{"formula": "θ-Al2O3", "sg": "C2/m", "case": "Al-site Si, Al site in a shell of 4 O, mean radius 1.77 Å, charge states +1 and 0 with net moments of 0 μB and 1 μB respectively", "xc": "HISS", "remark": "one charge is never the lowest (negative U); this method missed its lab check", "transition level above valence band (+1/0) [eV]": 7.11, "transition level below conduction band (+1/0) [eV]": 0.73}
{"formula": "intermediate of the gas-phase ligand exchange MoO2I2 + Al(N(CH3)2)3 → MoO2(N(CH3)2)I + Al(N(CH3)2)2I", "case": "spin multiplicity 1, containing both the breaking and the forming bonds", "xc": "r2SCAN-D4//ωB97X-D3(BJ)", "remark": "not checked against measurements", "enthalpy at 298 K relative to the separated reactants [kJ/mol]": -101.9}
{"formula": "thermal ALD of ZrAl3 on Al-terminated D023-ZrAl3(110) from Zr(CH3O)(MeCp)2(CH3), then Al(CH3)3", "case": "doses: 10 Pa for 2 s then 100 Pa for 10 s, with 5 s purges", "xc": "a mean-field microkinetic model on RPBE//rev-vdW-DF2 (worse than guessing on published processes)", "remark": "this model missed its lab check; the model has no sink for the precursor's carbon, so any that stays limits growth; no growth of ZrAl3; that may be false, as this functional puts deposition too far uphill; the co-reactant alone keeps depositing its own metal", "net Al growth per cycle (300 °C) [atoms/nm²]": 0.85, "net Zr growth per cycle (300 °C) [atoms/nm²]": 0.00}
{"formula": "interfacial Ni in the Ir(111)/N-TiN(111) coincidence interface (N-terminated TiN)", "case": "1 solute per 1.02 nm², 16:13 surface unit cell match, twist angle 13.9°, TiN strain 0.8% and 0.8%", "xc": "DFT-PBEsol", "remark": "the same calculation in r2SCAN missed its lab check; an idealized interface, with no sites tried inside the TiN", "Rice-Wang change in the work of separation per solute atom (negative if embrittling) (solute on the Ir fracture surface) [eV]": -0.85}
{"formula": "RhCl3 + Cl2 → RhCl5 (gas phase, oxidative addition)", "xc": "transition-state theory with Eckart tunneling on ωB97M-V//ωB97X-D3(BJ)", "remark": "this method missed its lab check on rates; a ground state's spin is unsure; part of the path wasn't followed, so the barrier may be higher; needs a change of spin, so may be far slower; another path, which needs no crossing of spins, may set the rate; may be far slower at low pressure", "log10 of the rate constant in cm³ molecule⁻¹ s⁻¹ (100 °C, triplet path, high-pressure limit)": -20.2, "log10 of the rate constant in cm³ molecule⁻¹ s⁻¹ (200 °C, triplet path, high-pressure limit)": -18.7, "log10 of the rate constant in cm³ molecule⁻¹ s⁻¹ (300 °C, triplet path, high-pressure limit)": -17.7, "log10 of the rate constant in cm³ molecule⁻¹ s⁻¹ (400 °C, triplet path, high-pressure limit)": -17.0}
{"formula": "non-crystalline Si3N4 with surface concentrations [NH2] = 4.3 nm⁻² and [NH] = 4.3 nm⁻²", "case": "etch step (*N)3SiF + HCl(g) → (*N)2SiClF + *NH (HCl breaking the Si-N back bond), Si site with initial bond lengths Si-F 1.60 Å and Si-N 1.73, 1.76, 1.78 Å, breaking the 1.73 Å bond, 1.16 nm² cell", "xc": "r2SCAN+rVV10", "remark": "not checked against measurements; one patch of a glass that a learned potential made; one site of one small amorphous model; the surface is metastable, as it has a lower form", "reaction energy (from the separated reactants to the product, at the best site found) [eV]": -1.42}
{"formula": "bond-breaking step CH3CH2OH* → CH3CHOH* + H* on chlorine-precovered molybdenum (110), 8.9 Cl nm⁻²", "case": "surface cell area 1.12 nm²", "xc": "r2SCAN+rVV10//rev-vdW-DF2", "remark": "not checked against measurements; the layer rearranges into a higher form than its reference, and a lower one may exist; an adsorbed state may be short-lived", "reaction energy (each species adsorbed separately) [eV]": 1.17}
{"formula": "amorphous indium-zinc oxide (1:1 In:Zn)", "case": "In atom (bonded to 6 O; 3.70 Å from the defect) at an O vacancy holding two H (charge 0; as two H on metals; the missing O was bonded to 2 In and 2 Zn; nearest metals Zn at 2.0 Å, In at 2.1 Å, Zn at 2.5 Å, In at 2.7 Å and In at 3.4 Å)", "xc": "LAK on r2SCAN geometries", "remark": "such values missed their lab check, which had only other elements; a learned potential made the glass; the structure isn't a minimum in HSE06", "quadrupole coupling C_Q of ¹¹⁵In [MHz]": 159}
{"formula": "amorphous indium-gallium oxide (3:1 In:Ga)", "case": "In atom (bonded to 5 O at 2.02 to 2.28 Å), defect-free quenched configuration #8", "xc": "DFT-r2SCAN", "remark": "such values missed their lab check, which had only other elements; a learned potential made the glass", "quadrupole coupling C_Q of ¹¹⁵In [MHz]": -254, "field-gradient asymmetry η": 0.70}
{"formula": "interstitial Si in amorphous Ir45Ta55", "case": "inserted into the largest voids, then relaxed, average over sites", "xc": "RPBE on r2SCAN geometries", "remark": "the same calculation in r2SCAN missed its lab check; a learned potential made the glass; single hops understate the barrier to diffusion", "barrier of the easiest single hop [eV]": 1.18}
{"formula": "aqueous reaction of water with the Al2O3 model cluster AlCl2(H2O)-OAl(OH)2(H2O) that breaks the Al–O bond", "case": "hydrolysis in pure water, 3 additional explicit water molecules", "xc": "r2SCAN-D4/SMD//B3LYP-D4", "remark": "this method missed its lab check; includes the metal's uptake of water; the metal may hold too few waters; forms with a further bridge, which can be much lower, were left out", "Gibbs energy of the reactant complex relative to the separated reactants (25 °C) [kJ/mol]": -45.8, "Gibbs energy of the transition state relative to the separated reactants (Al-O breaks, 25 °C) [kJ/mol]": 1.1, "Gibbs energy of the product complex relative to the separated reactants (25 °C) [kJ/mol]": -31.3}
{"formula": "m-HfO2", "case": "pair made of Hf-site Y and Hf-site Nb, spin-1/2 center with charge -1 and roughly C1 symmetry", "xc": "DFT-HSE06", "net spin on all the Hf atoms [electrons]": 0.04, "net spin on all the Nb atoms [electrons]": 0.77, "net spin on all the O atoms [electrons]": 0.20, "net spin on all the Y atoms [electrons]": 0.00}
{"formula": "bilayer of α-In2Se3-type In2S3 (fourfold side up) on α-In2Se3-type In2S3 (fourfold side down) in AbBcA AcBbA stacking", "case": "in-plane lattice strained +4% along both axes, site letters run upward, cations lowercase and anions uppercase", "xc": "HSE06-D3(BJ) on r2SCAN+rVV10 geometries", "remark": "not checked against measurements; sensitive to the layer spacing, which this method didn't relax", "energy relative to AbBcA BaCcB stacking [meV per unit cell]": 172.38}
{"formula": "3C-SiC", "sg": "F-43m", "case": "Ni on Si's site, 3C polytype, charge 0, spin 1, about Cs symmetry, nucleus: C with 3 Si at 1.86 to 1.89 Å and 1 Ni at 1.95 Å, 1.95 Å from the atom with the most spin", "xc": "PBEsol on HSE06 geometries", "isotropic ¹³C hyperfine coupling a [MHz]": 11.8, "axial ¹³C hyperfine coupling b (A∥ = a + 2b) [MHz]": 7.16, "net spin on the atom (in its Voronoi cell) [electrons]": 0.170}
{"formula": "bare Co(0001) slab", "case": "surface Co atom (bonded to 9 Co, and to N and 2 Si of the adsorbate; level with the adsorbate-free surface's top heavy atom) beside intact adsorbed trisilylamine, adsorbed at a surface density of 1.19 × 10¹⁴ per cm²", "xc": "r2SCAN+rVV10", "remark": "at best metastable, as a reacted form is lower", "shortest bond length Co-Co [Å]": 2.37, "longest bond length Co-Co [Å]": 2.53, "bond length Co-N (to the adsorbate) [Å]": 2.20, "bond length Co-Si (to the adsorbate) [Å]": 2.64}
{"formula": "TaN", "sg": "P-6m2", "case": "WC-type, uniaxial compression along [0001], other stress components relaxed", "xc": "DFT-r2SCAN", "remark": "past the first instability in r2SCAN", "volume change (at 20% compressive strain) [%]": -11.4}
{"formula": "wurtzite BeO", "case": "pair made of O-site F and Be-site B, energetically preferred configuration in each charge state", "xc": "DFT-r2SCAN", "remark": "not checked against measurements", "relaxation volume (charge -1, Fermi level at the valence band top) [Å³]": 10.7, "relaxation volume (charge -1, Fermi level at the conduction band bottom) [Å³]": 2.8, "slope of the formation energy with tensile biaxial strain in the (001) plane (charge -1, Fermi level at the valence band top) [meV/%]": -338, "slope of the formation energy with tensile strain under uniaxial stress along [100] (charge -1, Fermi level at the valence band top, minimum over orientations) [meV/%]": -148, "slope of the formation energy with tensile strain under uniaxial stress along [100] (charge -1, Fermi level at the valence band top, maximum over orientations) [meV/%]": -93}
{"formula": "partially F-terminated AlN(0001) (three F to every four top Al atoms)", "case": "surface Al atom (bonded to 3 N, and to C and Zn of the adsorbate; 1.7 Å below the adsorbate-free surface's top heavy atom; one of 2 alike) beside intact adsorbed ZnEt2, adsorbed at a surface density of 1.00 × 10¹⁴ per cm²", "xc": "PBEsol ΔSCF on r2SCAN+rVV10 geometries", "remark": "its lab check passed, but had no case like this; the slab has an unscreened polarization field; the slab's own field lowers the top's lines by roughly 0.55 eV against the substrate's; its calibration, in a metal, may not carry over; at best metastable, as a reacted form is lower; a bond of the surface opens", "core-level Al 2p3/2 binding energy (from the vacuum level of the adsorbate-free surface, calibrated to one measured line) [eV]": 80.02}
{"formula": "Si diffusion along the W Σ13(510)[001] symmetric tilt GB (bcc)", "xc": "DFT-PBEsol", "remark": "the same calculation in r2SCAN missed its lab check", "activation energy including any defect formation (along [001]) [eV]": 3.49}
{"formula": "sinoite (Si2N2O)", "case": "pair made of Si-site P and Si-site Al, charge 0, atom: Al with 1 O at 1.77 Å and 3 N at 1.81 to 1.82 Å, part of the defect", "xc": "HSE06 ΔSCF on r2SCAN geometries", "remark": "such values missed their lab check, which had only other elements", "core-level Al 2p binding-energy shift (relative to Al on Si's site at charge -1) [eV]": 1.02}
{"formula": "β-Ga2O3", "sg": "C2/m", "case": "Hf on Ga's site next to Li on Ga's site, charge 0, spin 1/2, on the Ga site with 6 O at a mean 2.00 Å and the Ga site with 6 O at a mean 2.00 Å, about C1 symmetry, nucleus: O with 3 Ga at 1.84 to 1.96 Å, 2.99 Å from the atom with the most spin", "xc": "PBEsol on HSE06 geometries", "isotropic ¹⁷O hyperfine coupling a [MHz]": -5.46, "axial ¹⁷O hyperfine coupling b (A∥ = a + 2b) [MHz]": -8.83, "quadrupole coupling eQVzz/h of ¹⁷O [MHz]": 4.13, "net spin on the atom (in its Voronoi cell) [electrons]": 0.055}
{"formula": "O vacancy plus N close to the interface between orthorhombic-phase Hf0.5Zr0.5O2(100) and amorphous Al2O3", "case": "0.7 Å deep in a-Al2O3, measured from interface 1", "xc": "DFT-HSE06", "remark": "one site in one model", "net spin moment (charge state -1) [μB]": 0.00, "length of the N atom's shortest bond, to Al (charge state -1) [Å]": 1.846, "intrinsic atomic orbital (IAO) charge of the N atom (charge state -1) [e]": -1.07}
{"formula": "S diffusion along the Σ19 (331)[1-10] symmetric tilt grain boundary in fcc Cu", "xc": "RPBE", "remark": "the same calculation in r2SCAN missed its lab check", "activation energy including any defect formation (along [1-10]) [eV]": 0.39, "activation energy including any defect formation (along [11-6]) [eV]": 0.84, "activation energy in the easiest direction minus the bulk's [eV]": -0.89, "activation energy in the easiest direction minus the bulk's, plus the segregation energy [eV]": -1.45}
{"formula": "gas-phase dissociative electron attachment e⁻ + Fe(allyl)2 → Fe(allyl) + allyl⁻", "xc": "CCSD(T)//ωB97X-D3(BJ)", "remark": "not checked against measurements; some of this molecule's thresholds have a large triples correction; a ground state's spin is unsure", "thermochemical threshold energy at 0 K [eV]": 2.99}